Computed values

At the rSCAN level, Sc4BSb2 (space group I4/mmm) (-3% (100) biaxial strain) shows a density of states within about 0.2 eV of the Fermi level of 0.617 states/eV per atom.